First-principles data

- corundum (Al$_2$O$_3$), Al-site Be, charge +2, spin 3/2, about C3 symmetry, nucleus: O with 1 Be at 1.58 Å and 3 Al at 1.88 to 2.05 Å, 2.76 Å from the atom with the most spin, mean of 3 alike: r2SCAN on HSE06 geometries quadrupolar coupling constant χ of oxygen-17 1.51 MHz, net spin within the atom's Voronoi cell 0.044 electrons